r²SCAN+rVV10 run on NaAgReCl6 (P-31c) finished: field gradient Vzz (Na) = 0.29 ×10²¹ V/m², field gradient's asymmetry (Na) = 0.01, quadrupole coupling size (Na) = 0.720 MHz, highest NQR line (Na) = 0.360 MHz, field gradient Vzz (Ag) = -0.116 ×10²¹ V/m², field gradient's asymmetry (Ag) = 0.41